First-principles data

Within ωB97M-V/SMD//B3LYP-D4, the aluminum silicate model compound Si(OH)₃-OAl(OH)₂(H₂O) undergoing H₃PO₄-facilitated Si–O hydrolysis in water (extra explicit waters: 3, etchant: 1 M, mechanism: associative) (remark: this method missed its lab check; includes the metal's uptake of water; the metal may hold too few waters; forms with a further bridge, which can be much lower, were left out) is found to have an electronic energy ΔE of the prereaction complex referenced to the free reactants of -97.6 kJ mol⁻¹, an electronic energy of TS1 (Si–O bond formation) relative to the isolated reactants of -37.0 kJ mol⁻¹, an electronic energy ΔE of the first intermediate (an adduct) with the separated reactants as zero of -40.6 kJ mol⁻¹, an electronic energy of TS2 (H transfer) relative to the separated reactants of -31.0 kJ mol⁻¹, an INT2 (adduct) electronic energy relative to infinitely separated reactants of -38.0 kJ mol⁻¹ and an electronic energy of the third saddle point (H transfer) relative to the separated-reactant limit of -23.8 kJ mol⁻¹. Within ωB97M-V/SMD//B3LYP-D4, the aqueous Ga–As oxidation reaction between Br₂ and the Ga(OH)₂(H₂O)–AsH₂ molecular cluster model of GaAs (3 additional explicit water molecules, 1 M etchant, stepwise oxidation) (remark: this method missed its lab check; includes the metal's uptake of water; the metal may hold too few waters) is found to have an electronic energy ΔE of the prereaction complex referenced to the free reactants of -63.4 kJ mol⁻¹, an electronic energy of the first intermediate relative to the separated reactants (with the bond whole and no new group other than water on the metal after the oxidant has split) of -209.3 kJ/mol, an electronic energy of the second intermediate relative to the separated reactants (with the bond whole and no new group other than water on the metal after the oxidant has split) of -235.0 kJ/mol, an electronic energy of the third transition state relative to the separated reactants (Ga-Br forms, Ga-As breaks and As-Br breaks) of -225.8 kJ/mol and an electronic energy of the post-reactive complex measured from the reactants at infinite separation of -311.8 kJ mol⁻¹. Within ωB97M-V/SMD//B3LYP-D4, OH⁻-induced Si–Si bond breaking in water at a SiF₂-Si edge position of the H-passivated Si10 cage mimicking Si(100) (extra explicit waters: 3, etchant: 1 M, mechanism: associative) (remark: this method missed its lab check) is found to have an electronic energy ΔE of the prereaction complex referenced to the free reactants of -25.8 kJ mol⁻¹, an electronic energy ΔE of the first intermediate (an adduct) with the separated reactants as zero of -134.1 kJ mol⁻¹, an INT2 electronic energy relative to infinitely separated reactants (bond broken, new substituent on the central atom) of -121.3 kJ mol⁻¹, an electronic energy of the third saddle point (H transfer) relative to the separated-reactant limit of -92.4 kJ mol⁻¹ and an electronic energy of the post-reactive complex measured from the reactants at infinite separation of -233.5 kJ mol⁻¹. the aqueous cleavage of the Ti-N bond of Ti(OH)3-NH2 (a cluster model of the oxidised surface of a nitride of Ti) by H2O2 (keeping its O-O bond) (3 further explicit waters, etchant at 1 mol/L, a path on which the metal first binds the new group) was studied in ωB97M-V/SMD//B3LYP-D4 (remark: this method missed its lab check; includes the metal's uptake of water; the metal may hold too few waters), where its electronic energy ΔE of the prereaction complex referenced to the free reactants equals -69.0 kJ mol⁻¹, its electronic energy of TS1 (Ti–O bond formation) relative to the isolated reactants equals -64.6 kJ mol⁻¹, its electronic energy ΔE of intermediate 1 (bond unbroken, new ligand other than H₂O on the metal centre) with respect to the free reactants equals -71.1 kJ mol⁻¹, its electronic energy of TS2 (H transfer) relative to the separated reactants equals -16.7 kJ mol⁻¹, its electronic energy ΔE of intermediate 2 measured from the isolated reactants, with the bond retained and a new non-aqua ligand on the metal equals -74.2 kJ mol⁻¹ and its electronic energy of the third transition state relative to the separated reactants (Ti-O forms and H transfer) equals -70.8 kJ/mol. Within ωB97M-V/SMD//B3LYP-D4, the Ge–H oxidation reaction between GeF₃-H and H₂O₂ in water (3 additional explicit water molecules, 1 M etchant, stepwise oxidation) (remark: this method missed its lab check) is found to have an electronic energy ΔE of the prereaction complex referenced to the free reactants of -12.5 kJ mol⁻¹, an electronic energy of the first transition state relative to the separated reactants (2 Ge-O bonds form) of 3.4 kJ/mol, an electronic energy ΔE of the first intermediate (an adduct) with the separated reactants as zero of -49.4 kJ mol⁻¹, an electronic energy of TS2 (H transfer) relative to the separated reactants of -24.4 kJ mol⁻¹, an INT2 (adduct) electronic energy relative to infinitely separated reactants of -24.8 kJ mol⁻¹ and an electronic energy of the post-reactive complex measured from the reactants at infinite separation of -448.0 kJ mol⁻¹. Within ωB97M-V/SMD//B3LYP-D4, hydrolysis of the Ga–P bond in the GaP cluster model Ga(OH)₂(H₂O)-PH₂ by H2O in aqueous solution (extra explicit H2O: 6, medium: pure water, reaction: hydrolysis) (remark: this method missed its lab check; includes the metal's uptake of water; the metal may hold too few waters) is found to have an electronic energy ΔE of the prereaction complex referenced to the free reactants of -77.7 kJ mol⁻¹, an electronic energy of the first transition state relative to the separated reactants (2 H transfers) of 5.4 kJ/mol, an electronic energy of the intermediate relative to the separated reactants (with the bond whole and no new group other than water on the metal) of -37.0 kJ/mol, an electronic energy of the gallium–phosphorus bond cleavage transition state (TS2) referenced to the infinitely separated reactants of -49.8 kJ mol⁻¹ and an electronic energy of the post-reactive complex measured from the reactants at infinite separation of -68.4 kJ mol⁻¹. Within ωB97M-V/SMD//B3LYP-D4, Al–N bond rupture by aqueous H₃PO₄ attack on the [Al(OH)₃–NH₂]⁻ cluster used to model AlN in alkali (microsolvated by 3 extra waters, 1 mol/L etchant, metal binds the entering ligand first) (remark: this method missed its lab check; includes the metal's uptake of water; the metal may hold too few waters) is found to have an electronic energy ΔE of the prereaction complex referenced to the free reactants of -171.8 kJ mol⁻¹, an electronic energy of TS1 (Al–O bond formation) relative to the isolated reactants of -164.1 kJ mol⁻¹, a ΔE_el of the intermediate vs. separated reactants (scissile bond intact, new non-aqua ligand on the metal) of -207.8 kJ mol⁻¹, an electronic energy of the aluminum–nitrogen bond cleavage transition state (TS2) referenced to the infinitely separated reactants of -165.8 kJ mol⁻¹ and an electronic energy of the post-reactive complex measured from the reactants at infinite separation of -212.7 kJ mol⁻¹. the aqueous cleavage of the Si-O bond of SiF3-OGe(OH)3 (a cluster model of SiGe's oxide) by water (helped by H3PO4) (3 further explicit waters, etchant at 1 mol/L, associative path) was studied in ωB97M-V/SMD//B3LYP-D4 (remark: this method missed its lab check), where its electronic energy ΔE of the prereaction complex referenced to the free reactants equals -40.3 kJ mol⁻¹, its electronic energy of TS1 (Si–O bond formation) relative to the isolated reactants equals -41.9 kJ mol⁻¹, its electronic energy ΔE of the first intermediate (an adduct) with the separated reactants as zero equals -71.3 kJ mol⁻¹, its electronic energy of transition state 2, where the silicon–oxygen bond forms, relative to infinitely separated reactants equals -45.5 kJ mol⁻¹, its INT2 (adduct) electronic energy relative to infinitely separated reactants equals -76.8 kJ mol⁻¹ and its electronic energy at the third saddle point (breaking Si···O bond, transfer of H) with the separated reactants taken as zero equals -36.5 kJ mol⁻¹. the bond-cleaving attack of HF, accompanied by H₃PO₄, on the Si–N bond of the Si3N4 cluster model Si(NH₂)₃-NH₂ in water (reactants plus 3 explicit H2O, preformed etchant complex conc. 1 M, associative mechanism) was studied in ωB97M-V/SMD//B3LYP-D4 (remark: this method missed its lab check), where its electronic energy ΔE of the prereaction complex referenced to the free reactants equals -88.1 kJ mol⁻¹, its electronic energy of TS1 (Si–F bond formation) relative to the isolated reactants equals -87.3 kJ mol⁻¹, its electronic energy ΔE of the first intermediate (an adduct) with the separated reactants as zero equals -173.2 kJ mol⁻¹, its electronic energy of TS2 (H transfer) relative to the separated reactants equals -165.0 kJ mol⁻¹, its INT2 (adduct) electronic energy relative to infinitely separated reactants equals -173.9 kJ mol⁻¹ and its electronic energy of the third transition state relative to the separated reactants (Si-O forms and H transfer) equals -150.9 kJ/mol. Si–N bond cleavage in Si(NH₂)₃-NHSiH₃ (silicon nitride cluster model) via acid hydrolysis with aqueous H₃O⁺ (extra explicit waters: 3, etchant: 1 M, mechanism: associative) was studied in ωB97M-V/SMD//B3LYP-D4 (remark: this method missed its lab check), where its electronic energy ΔE of the prereaction complex referenced to the free reactants equals -88.4 kJ mol⁻¹, its electronic energy of TS1 (Si–O bond formation) relative to the isolated reactants equals -77.2 kJ mol⁻¹, its electronic energy ΔE of the first intermediate (an adduct) with the separated reactants as zero equals -99.2 kJ mol⁻¹, its electronic energy ΔE of the second TS (transfer of 3 H) measured from the separated reactants equals -84.3 kJ mol⁻¹, its INT2 (adduct) electronic energy relative to infinitely separated reactants equals -162.8 kJ mol⁻¹ and its electronic energy of the third transition state (formation of the Si–O bond) with respect to the isolated reactants equals -108.7 kJ mol⁻¹. Within ωB97M-V/SMD//B3LYP-D4, the aqueous oxidation of the Si-Ge bond of SiH(GeH3)2-GeH3 (a cluster model of SiGe) by HO2⁻ (3 further explicit waters, etchant at 1 mol/L, multistep oxidation) (remark: this method missed its lab check) is found to have an electronic energy ΔE of the prereaction complex referenced to the free reactants of -27.5 kJ mol⁻¹, an electronic energy of TS1 (Si–O bond formation) relative to the isolated reactants of -24.6 kJ mol⁻¹, a ΔE_elec of the intermediate (adduct) vs. separated reactants of -39.4 kJ mol⁻¹, an electronic energy of the second transition state relative to the separated reactants (Ge-O forms, Si-Ge breaks and O-O breaks) of 12.0 kJ/mol and an electronic energy of the post-reactive complex measured from the reactants at infinite separation of -464.5 kJ mol⁻¹. Within ωB97M-V/SMD//B3LYP-D4, Si–Cl bond cleavage in Si(OH)₃-Cl by HF in aqueous solution (extra explicit H2O: 3, etchant: 1 mol/L, pathway: direct, no adduct) (remark: this method missed its lab check) is found to have an electronic energy ΔE of the prereaction complex referenced to the free reactants of -35.1 kJ mol⁻¹, an electronic energy of the transition state relative to the separated reactants (Si-F forms, Si-Cl breaks and 2 H transfers) of -3.6 kJ/mol and an electronic energy of the post-reactive complex measured from the reactants at infinite separation of -94.7 kJ mol⁻¹.